Computed values

A (101̄0) slab of K₆CdO₄ (potassium cadmium oxide) in P6₃mc (K termination above 2 K, from the bulk band edges) was studied in HSE06, where its VBM depth below vacuum equals 2.6 eV.